When the band of the Si-Cl stretch of Cl bonded to Si (mixed with the motion of the slab's own bonds; one mode per cell) on (111) face of silicon with one chlorine atom chemisorbed on each outermost atom (1.2 nm² surface cell) is calculated with r²SCAN+rVV10, the mean internuclear distance r of the bonds taking part in the stretch is 2.060 angstrom, the bond-projected interatomic force constant in Cartesian coordinates is 14.7 eV/Å² and the contrib. of named motion to band is 76 %.

We ran r²SCAN+rVV10 on the band of the antisymmetric C-H stretch of CH3 bonded to O (6 modes per cell) at the reacting site after the step O-H* + Hf(OMe)4 → O-Hf(OMe)3* + MeOH on hydroxylated α-cristobalite SiO2(101) (single silanols, 4.9 OH/nm²) (1.6 nm² surface cell) (remark: the product may have lower forms) and found that its mean internuclear distance r of the bonds taking part in the stretch is 1.095 angstrom and its bond-projected interatomic force constant in Cartesian coordinates is 29.1 eV/Å².

When the band of the antisymmetric N-H stretch of weakly hydrogen-bonded NH2 bonded to Si (one mode per cell) at the reacting site before the step N-H* + SiH2I2 → N-SiH2I* + HI on (0001) surface of β-Si3N4 bearing 6.0 NH2 and 6.0 NH per square nanometer (1.5 nm² surface cell) is calculated with rev-vdW-DF2, the mean internuclear distance r of the bonds taking part in the stretch is 1.021 angstrom.

When the band of the O-H stretch of hydrogen-bonded OH bonded to two Al (the 2nd highest in wavenumber of 3 such; 3 modes per cell) at the reacting site after the step O-H* + MoF6 → O-MoF5* + HF on hydroxyl-covered (0001) face of alpha-Al2O3 with 15.3 bridged OH groups/nm² (1.4 nm² surface cell) is calculated with GGA-PBEsol (remark: the product may have lower forms), the mean internuclear distance r of the bonds taking part in the stretch is 0.975 angstrom.

When the band of the O-H stretch of weakly hydrogen-bonded OH bonded to Hf (one mode per cell) at the reacting site after the step Mo(CO)6 → Mo(CO)5* + CO on hydroxylated m-HfO2(-111) with 2.3 terminal and 2.3 bridging OH groups per nm² (1.3 nm² surface cell) is calculated with r²SCAN+rVV10 (remark: the product may have lower forms), the mean internuclear distance r of the bonds taking part in the stretch is 0.962 angstrom, the bond-projected interatomic force constant in Cartesian coordinates is 49.3 eV/Å² and the d(H···O) is 2.44 angstrom.